Lu3Pd4 (R-3) by r2SCAN -> lattice constant a (hexagonal axes) 12.867 Å, lattice constant c (hexagonal axes) 5.652 Å
FeAl (Pm-3m), cleavage on the (100) plane, cut between atomic planes 1.42 Å apart, with Fe outermost on one side and Al on the other, reconstructed in a cell of 2.84 × 5.68 Å by r2SCAN (remark: not checked against measurements; a lower, probably false magnetic state was set aside) -> relaxed work of separation (both faces together, for the lowest structure found in r2SCAN) 4.97 J/m²
Σ5 (001) twist grain boundary in C11b WSi2 by r2SCAN (remark: a lower structure may exist) -> shortest Si-Si distance 2.31 Å, shortest Si-W distance 2.39 Å, shortest W-W distance 2.96 Å
first intermediate in the aqueous cleavage of the Ge-Si bond of Ge(OSiH3)2(SiH3)-SiH3 (a cluster model of SiGe under its native oxide) by HF2⁻, 3 further explicit waters, etchant at 1 mol/L, associative path; at this point: adduct by B3LYP-D4/C-PCM -> Ge-Si distance (bond to the leaving group) 2.391 Å, Ge-F distance (new bond) 2.273 Å, angle between the new bond and the bond to the leaving group 78 degrees
the gas-phase dissociation V(OiPr)⁺ → V + OiPr⁺ (rearranged) by ωB97M-V//ωB97X-D3(BJ) (remark: not checked against measurements; a ground state's spin is unsure) -> dissociation energy at 0 K 3.06 eV
clean (111) surface of copper, reaction Hf(NMe2)4 → Hf(NMe2)3* + NMe2* (Hf(NMe2)4 = tetrakis(dimethylamido)hafnium) at a full inhibitor layer of butylamine (bound by BuNH2 → C4H10N* + ½ H2; 6.1 per nm²), simulation cell cross-section 1.48 nm² by r2SCAN+rVV10 (remark: not checked against measurements; a surface atom is drawn up, over an unknown barrier; from a constrained structure, not a true saddle; its electronic state is in doubt) -> transition-state energy (relative to the separated reactants) 3.51 eV, activation barrier (from the adsorbed state) 3.98 eV
the (312) twin boundary in β-Sn by r2SCAN (remark: r2SCAN puts another bulk phase lower; may depend on the cell's size) -> shortest Sn-Sn distance 2.92 Å
gas-phase dissociative ionization e⁻ + SiMe2Br → SiMe2⁺ + Br + 2 e⁻ by ωB97M-V//ωB97X-D3(BJ) (remark: not checked against measurements) -> thermochemical threshold energy at 0 K 10.67 eV
alpha-Al₂O₃ (R3̄c), Mg(Al)-V(O) complex, charge 0, spin 1/2, about C1 symmetry, nucleus: O with 4 Al at 1.87 to 1.99 Å, 1.94 Å from the atom with the most spin by DD-PBE0 on HSE06 geometries -> isotropic ¹⁷O hyperfine coupling a -18.9 MHz, axial ¹⁷O hyperfine coupling b (A∥ = a + 2b) -4.47 MHz, quadrupole coupling eQVzz/h of ¹⁷O 1.88 MHz, net spin on the atom (in its Voronoi cell) 0.035 electrons
TiSi₂ (Fddd), free-standing [010] NW (diameter 0.57 nm), axes chosen so that a < b < c, 15-atom Ti₅Si₁₀ repeat unit by r2SCAN (remark: not checked against measurements; partly reconstructed from the ideal cut) -> excess energy over the bulk crystal (0 K) 1.091 eV/atom, excess energy per nominal surface area (0 K) 1.78 J/m²
bare Mo(110), triethylaluminium adsorbed on a full inhibitor layer of butanethiol (bound by BuSH → C4H9S* + ½ H2; 5.9 per nm²), less one molecule per cell,, 1.54 nm² cell, gas at 10 Pa by transition-state theory on optB88-vdW//r2SCAN+rVV10 (remark: not checked against measurements; with estimated vibrations) -> log10 of the equilibrium fractional coverage by the intact molecule, ignoring reactions (250 °C) -6.7
Si(100)-(2×1), with one OH and one H on each dimer, and every OH on the same side of the row, O atom (bonded to 2 Si of the surface) of reacted RuO4 (split into O2Ru (on Si) and 2 × O (on Si)), coverage 0.85 per nm² by r2SCAN ΔSCF on r2SCAN+rVV10 geometries (remark: its lab check passed, but had no case like this; other products may be lower) -> core-level O 1s binding energy (from the vacuum level of the adsorbate-free surface, calibrated to one measured line) 535.62 eV
CF₂O* → CF₂* + O* on Ru(0001) by rev-vdW-DF2 (remark: this method missed its lab check) -> activation barrier from the adsorbed reactant 0.73 eV, energy of the transition state relative to the gas-phase reactant -0.15 eV
first transition state in the aqueous cleavage of the Si-Br bond of Si(SiH3)3-Br (a cluster model of silicon after a halogen's etch) by water (helped by NH4⁺), 3 further explicit waters, etchant at 1 mol/L, associative path; at this point: Si-O forms by ωB97M-V/SMD//B3LYP-D4 -> Si-Br Wiberg bond order (bond to the leaving group) 0.59, intrinsic atomic orbital charge on the central Si 0.20 e, intrinsic atomic orbital charge on the leaving Br -0.48 e, Si-O Wiberg bond order (forming bond) 0.21
scission of CH₂CHCH₂* into CH₂CHCH* and H* on the (011) face of IrSi terminated by Si (axes b < a < c) by harmonic transition-state theory on rev-vdW-DF2 (remark: this method missed its lab check on barriers) -> log10 of the forward rate constant in s⁻¹ (200 °C) 2.3, log10 of the forward rate constant in s⁻¹ (300 °C) 4.2, log10 of the forward rate constant in s⁻¹ (400 °C) 5.5, log10 of the backward rate constant in s⁻¹ (300 °C, per site at unit coverages) 4.7
amorphous In-Ga-Zn oxide (In:Ga:Zn = 5:1:3), O atom (bonded to 3 In; 3.13 Å from the defect) at interstitial H (charge -1; as a hydroxyl; nearest metals In at 2.4 Å, In at 2.6 Å, In at 2.6 Å, Ga at 2.7 Å and In at 3.0 Å) by HSE06 on r2SCAN geometries (remark: such values missed their lab check; a learned potential made the glass; the structure isn't a minimum in HSE06; it may ionize in a larger cell; metals trap two of the electrons, and in HSE06 such forms are almost never as stable as charge +1) -> quadrupole coupling C_Q of ¹⁷O 4.72 MHz
aqueous cleavage of the B-O bond of [B(OH)F2-OSiH3]⁻ (a cluster model of borosilicate glass) by HF, 3 additional explicit water molecules, 1 M etchant, dissociative pathway by ωB97M-V/C-PCM//B3LYP-D4 (remark: this method missed its lab check; the change with temperature is unreliable; rough, as its top isn't a saddle) -> log10 of the Eyring rate per bond in s⁻¹ (80 °C, 1 mol/L of etchant) 0.7
gaseous Nb(NtBu)Br2, name: dibromo(tert-butylimido)niobium by binary-encounter-Bethe (BEB) theory on Hartree-Fock orbitals with an ωB97M-V threshold (remark: not checked against measurements; Hartree-Fock's electronic state may differ from DFT's) -> peak total electron-impact ionization cross section 24.3 Å², electron energy at the peak of the ionization cross section 70 eV
bare beta-Si₃N₄(0001), reaction Hf(NEtMe)4 → Hf(NEtMe)3* + NEtMe* (dissociative adsorption), periodic surface cell, 1.50 nm² by r2SCAN+rVV10 -> zero-point correction to the activation barrier (from the adsorbed state) -0.03 eV, zero-point correction to the transition-state energy (relative to the separated reactants) 0.04 eV, zero-point correction to the adsorption energy before reaction 0.06 eV
bixbyite In₂O₃, N(O)-Fᵢ complex, charge -1, spin 1/2, about C1 symmetry, nucleus: O with 4 In at 2.13 to 2.23 Å, 2.87 Å from the atom with the most spin by PBEsol on HSE06 geometries (remark: a lower, rearranged state exists) -> isotropic ¹⁷O hyperfine coupling a -6.45 MHz, axial ¹⁷O hyperfine coupling b (A∥ = a + 2b) -9.10 MHz, quadrupole coupling eQVzz/h of ¹⁷O 2.46 MHz, net spin on the atom (in its Voronoi cell) 0.052 electrons
amorphous SiO₂ with 4.1 OH/nm², reaction [C8H11O2Si]* + Ru(tmm)(CO)3 → [C8H11O2Si]Ru(tmm)(CO)2* + CO (Ru(tmm)(CO)3 = tricarbonyl(trimethylenemethane)ruthenium) at a full inhibitor layer of trimethoxy(phenyl)silane (bound by SiPh(OMe)3 + H* → SiC8H11O2* + CH4O; 2.1 per nm²), less one molecule per cell,, 10 Pa gas pressure, 1.45 nm² cell by transition-state theory on HSE06-D3(BJ)//r2SCAN+rVV10 (remark: not checked against measurements; an unconfirmed saddle; one patch of a glass that a learned potential made; the reference layer relaxed to a lower form; the slab has a lower form; with estimated vibrations) -> log10 of the rate constant of the reaction from the adsorbed state in s⁻¹ (250 °C) -11.4
phosphosilicate glass with one P to eight Si (modelled as Si32P4O74), reaction Si-O + NH3 → Si-NH2 + H-O of one molecule with one Si-O bond, at one 1.65 Å bond picked for a low transition state, with the attacked Si bonded to 4 O, and the leaving O to 1 P and 1 Si at an angle of 153° to the bond by rev-vdW-DF2 on r2SCAN+rVV10 geometries (remark: barely checked against measurements; the glass is a bond-switching model; probably about 0.2 eV too low, to judge by coupled cluster on molecules; the highest of 2 saddles) -> transition-state energy (relative to the free gas and the empty glass) 0.36 eV, activation barrier (from the molecule's lowest state beside the bond) 0.93 eV
HfZrO₄ (Pc), C(O)-F(O) complex, atomically ordered alloy, global-minimum geometry for each charge state q by DD-r2SCAN (remark: the supercell may bias an open shell's anisotropy; not checked against measurements) -> slope of the formation energy with tensile biaxial strain in the (001) plane (charge -2, Fermi level at the valence band top) -138 meV/%, slope of the formation energy with tensile strain under uniaxial stress along [100] (charge -2, Fermi level at the valence band top) 32 meV/%
the aqueous cleavage of the Si-Br bond of Si(SiH3)3-Br (a cluster model of silicon after a halogen's etch) by NH3, 3 further explicit waters, etchant at 1 mol/L, associative path by r2SCAN-D4/SMD//B3LYP-D4 (remark: this method missed its lab check) -> Gibbs energy of the reactant complex relative to the separated reactants (25 °C) 27.3 kJ/mol, Gibbs energy of the first transition state relative to the separated reactants (Si-N forms, 25 °C) 47.9 kJ/mol, Gibbs energy of the intermediate relative to the separated reactants (adduct, 25 °C) 1.7 kJ/mol, Gibbs energy of the product complex relative to the separated reactants (25 °C) 6.5 kJ/mol
metal–insulator–metal stack of a-HfO₂ between TiN(001) electrodes, with 5.2 more O atoms per nm² by HSE06 (remark: one small model of the interface) -> number of Bader electrons gained by the electrode per interface area -5.50 per nm²
Pbcn TiO₂ (001) slab model (α-PbO₂ prototype, 4 cation layers, no substrate), orientation given in the axes of a 4.5 × 5.5 × 4.9 Å cell, both faces clean by PBEsol on r2SCAN+rVV10 geometries (remark: not checked against measurements; these methods wrongly put other TiO2 phases below rutile) -> energy relative to the bulk rutile (P42/mnm) phase 430.2 meV per cation, energy of the crystal that it was cut from relative to the bulk rutile (P42/mnm) phase -23.0 meV per cation
Ca₃AuN (Pm3̄m), r2SCAN-optimized geometry by r2SCAN + Boltzmann transport with a constant mean free path (remark: not checked against measurements) -> transverse orbital magnetoresistance Δρ/ρ (averaged over three axes, with field times mean free path at 100 T nm) 0.83 %, transverse orbital magnetoresistance Δρ/ρ (averaged over three axes, with field times mean free path at 1000 T nm) 32 %, longitudinal orbital magnetoresistance Δρ/ρ (averaged over three axes, with field times mean free path at 100 T nm) 0.21 %, longitudinal orbital magnetoresistance Δρ/ρ (averaged over three axes, with field times mean free path at 1000 T nm) 4.7 %
gaseous RuHCl3 by ωB97X-D3(BJ) (remark: a ground state's spin is unsure) -> dipole moment 0.09 D
zircon-type HfSiO₄, N(O)-V(O) complex, charge +2, spin 1/2, about Cs symmetry, nucleus: Hf with 6 O at 2.04 to 2.32 Å and 1 N at 2.20 Å, 2.2 Å from the atom with the most spin by HSE06 (remark: the isotropic part lacks core polarization) -> principal ¹⁷⁷Hf hyperfine value (smallest in size) -22.7 MHz, principal ¹⁷⁷Hf hyperfine value (middle in size) -23.5 MHz, principal ¹⁷⁷Hf hyperfine value (largest in size) -27.1 MHz
amorphous mixed oxide of indium, gallium and zinc in the atomic proportions 2:1:1, In atom (with a share of the trapped electrons; neighbours O at 2.10, 2.11, 2.13 and 2.54 Å; nearest metal In at 2.98 Å; 1.7 Å from the defect) at an O vacancy (charge 0; the missing O was bonded to 4 In; nearest metals In at 1.7 Å, In at 1.9 Å, In at 2.4 Å, In at 2.7 Å and In at 3.6 Å) by r2SCAN (remark: such values missed their lab check, which had only other elements; a learned potential made the glass) -> quadrupole coupling C_Q of ¹¹⁵In -167 MHz, field-gradient asymmetry η 0.76
polar orthorhombic (Pca21) HfO2 with Al on 3.12% of the cation sites and V on 3.12% of the cation sites, stress-free, one quasi-random Hf30AlVO64 cell by HSE06 (remark: not checked against measurements) -> calculated band gap (counting any defect levels) 3.38 eV
amorphous-phase InGaZnO₄, Ga atom (bonded to 4 O; 3.05 Å from the defect) at an O vacancy (charge 0; the missing O was bonded to 1 In, 1 Ga and 1 Zn; nearest metals Zn at 1.7 Å, Ga at 1.7 Å, In at 2.5 Å, Ga at 2.6 Å and In at 2.9 Å) by r2SCAN (remark: such values missed their lab check; a learned potential made the glass; includes a lasting rearrangement of the glass) -> quadrupole coupling C_Q of ⁷¹Ga 24.0 MHz, field-gradient asymmetry η 0.47